Computed values

| Crystal | Case | Method | Remark | Isotropic hyperfine constant a(²⁹Si) [MHz] | Axial component b of the ²⁹Si hyperfine tensor (A∥ = a + 2b) [MHz] |
|---|---|---|---|---|---|
| silicon (Si) | chromium at an interstitial site (Crᵢ), charge +1, spin 5/2, about Td symmetry, nucleus: Si with 4 Si at 2.35 to 2.36 Å, 5.95 Å from the atom with the most spin, mean of 12 alike | HSE06 | the isotropic part lacks core polarization | -1.12 | -0.14 |